Cs2ErInBr2Cl4 (P4/mnc) was studied in HSE06 under pressure (with r2SCAN+rVV10's cells and pressures) (remark: 4f levels left out), where its HSE06 volume deformation potential of the minimum direct band gap equals 4.05 eV.
Within HSE06 under pressure (with r2SCAN+U's cells and pressures), strontium copper arsenide (SrCuAs) (P6_3/mmc) is found to have a HSE06 volume deformation potential of the minimum direct band gap of -4.43 eV.
scandium aluminum carbide (ScAl3C3) (Pnma) was studied in HSE06 under pressure (with r2SCAN's cells and pressures), where its HSE06 volume deformation potential of the minimum direct band gap equals 0.75 eV.
Within HSE06 under pressure (with r2SCAN's cells and pressures), calcium copper arsenide (CaCuAs) (P6_3/mmc) is found to have a HSE06 volume deformation potential of the minimum direct band gap of -5.32 eV.